First-principles data

Within r2SCAN, triclinic Ag<sub>3</sub>Zn<sub>4</sub>Al<sub>4</sub> [P-1, triclinic] is found to have a CIELAB lightness L* of 91, an a* (CIELAB colour) of 1, a CIELAB b* of 5 and a C*<sub>ab</sub> of 5.
Within r2SCAN, Ta5Ga13 [Cmmm] is found to have a worst-axis resistivity scaling figure of merit ρ<sub>0</sub> × λ of 46.9 ×10⁻¹⁶ Ω m².
hexagonal La<sub>2</sub>Rh<sub>12</sub>Si<sub>7</sub> [P-6, hexagonal] was studied in r2SCAN, where its computed band gap E<sub>g</sub> equals 0.0 eV.
monoclinic Rb<sub>2</sub>TiSi<sub>6</sub>O<sub>15</sub> [Cc, monoclinic] was studied in r2SCAN, where its E(VB) − E(VB−1) equals 0.00 eV.
orthorhombic CsAlGeO<sub>4</sub> [Imm2, orthorhombic] was studied in r2SCAN, where its mean Bader atomic volume of cesium equals 36.2 Å^3, its mean Bader atomic volume of aluminum equals 3.6 Å^3, its mean Bader atomic volume of germanium equals 7.7 Å^3 and its mean Bader atomic volume of oxygen equals 18.1 Å^3.
Within r2SCAN, Mo2Fe3Co [P63/mmc] is found to have an average interband contribution to Im(ε) in the 800–2500 nm range of 49.
Within r²SCAN+rVV10, monoclinic Ag<sub>3</sub>Te<sub>2</sub>Cl<sub>2</sub> [C2/m, monoclinic] is found to have an unscreened intraband plasma energy of 2.31 eV, a lowest unscreened intraband plasma energy over electric-field directions of 1.21 eV, a lowest volume plasmon energy E<sub>p</sub> of 15.15 eV, an absorptance averaged over the solar spectrum in the opaque limit of 72 %, a visible transmittance T<sub>vis</sub> at a film thickness of 10 nm of 73 % and a width of the hyperbolic region of 0.76 eV.
cubic AgMn<sub>2</sub>Se<sub>4</sub> [Fd-3m, cubic] was studied in r2SCAN, where its V<sub>zz</sub>(Ag) equals 0.00 ×10²¹ V/m², its V<sub>zz</sub>(Mn) equals -0.96 ×10²¹ V/m², its asymmetry parameter of the electric field gradient at Mn equals 0.00, its magnitude of C<sub>Q</sub>(Mn) equals 7.64 MHz, its highest NQR transition frequency for Mn equals 2.29 MHz and its V<sub>zz</sub>(Se) equals 1.23 ×10²¹ V/m².
Within r²SCAN+rVV10, cubic perovskite RbPbCl3 [Pm-3m] is found to have a bulk modulus B of 26 GPa.
BaSrPd2In4 [Amm2] was studied in r2SCAN, where its mean atomic volume equals 26 Å^3/atom.
rhombohedral Na<sub>2</sub>AgRhBr<sub>6</sub> [R3, rhombohedral] was studied in r²SCAN+rVV10, where its energy above the hull (EAH) equals 53 meV atom⁻¹, its E<sub>coh</sub> equals 2.99 eV atom⁻¹ and its calculated density equals 4.72 g/cm³.
Within r2SCAN, hexagonal Mg<sub>4</sub>Rh<sub>2</sub>SnSi [P-6m2, hexagonal] is found to have a worst-axis resistivity scaling figure of merit ρ<sub>0</sub> × λ of 91.0 ×10⁻¹⁶ Ω m².
orthorhombic Ca<sub>2</sub>YPt<sub>3</sub> [Cmmm, orthorhombic] was studied in r2SCAN, where its worst-axis resistivity scaling figure of merit ρ<sub>0</sub> × λ equals 15.3 ×10⁻¹⁶ Ω m².
Within HSE06, orthorhombic CsLuNiO<sub>3</sub> [Cmcm, orthorhombic] is found to have a computed direct band gap of 3.61 eV.
Within r2SCAN, BiNiIO6 [P-31c] is found to have an ab-plane hole mass of 1.7 m_0 and a hole effective mass along the c axis of 1.8 m_0.
rhombohedral Ca<sub>2</sub>Ag<sub>6</sub>Ga [R-3m, rhombohedral] was studied in r2SCAN, where its mean atomic volume equals 21 Å^3/atom.
Within r2SCAN, Sr3Ag2Au4 [C2/m] is found to have a V<sub>zz</sub>(Ag) of 7.55 ×10²¹ V/m² and an asymmetry parameter of the electric field gradient at Ag of 0.02.
Within r²SCAN+rVV10, monoclinic BaSrVS<sub>4</sub> [P2<sub>1</sub>/m, monoclinic] is found to have an E<sub>VBM</sub> − E<sub>VBM</sub>(opposite spin) of 1.54 eV and an opposite-spin conduction band edge above the CBM of 0.63 eV.
Within r2SCAN, orthorhombic WMoNiB<sub>2</sub> [Imm2, orthorhombic] is found to have a computed E<sub>g</sub>^SOC of 0.00 eV.
orthorhombic Y<sub>2</sub>IrPtIn<sub>4</sub> [Amm2, orthorhombic] was studied in r2SCAN (remark: metallic, and in good metals electrons carry most of the heat), where its bulk/shear modulus ratio equals 2.66, its P-wave velocity V<sub>P</sub> equals 3.98 km s⁻¹, its transverse speed of sound equals 1.99 km s⁻¹, its Debye velocity equals 2.23 km s⁻¹, its Debye temperature (Θ<sub>D</sub>) equals 237 K and its minimum lattice thermal conductivity equals 0.56 W/m·K.
Ca4MgAl3 [Pbcm] was studied in r2SCAN, where its 3d-projected local density of states at the Fermi level per eV per calcium atom equals 0.34 and its 3p-projected local density of states at the Fermi level per eV per aluminum atom equals 0.30.
La2InAl3 [Fmmm] was studied in r2SCAN, where its computed band gap E<sub>g</sub> equals 0.0 eV.
cubic TlBi<sub>3</sub>F<sub>10</sub> [Fm-3m, cubic] was studied in r²SCAN shifted to the HSE06 gap with spin–orbit coupling, where its photon energy hν at the 10 per micron onset of direct absorption equals 5.00 eV, its direct absorption coefficient at 589 nm equals 0.00 per μm and its limiting efficiency of a 0.5-micrometre-thick solar cell based on the direct absorption spectrum equals 0.0 %.
Within r2SCAN, Ba3Pd2Ag7 [R-3m] is found to have an unscreened intraband plasma energy of 3.49 eV, a lowest unscreened intraband plasma energy over electric-field directions of 3.37 eV, a lowest volume plasmon energy E<sub>p</sub> of 8.19 eV, a −Re(ε)/Im(ε) at a wavelength of 633 nm of 0.46, an absorptance averaged over the solar spectrum in the opaque limit of 39 % and a visible transmittance T<sub>vis</sub> at a film thickness of 10 nm of 39 %.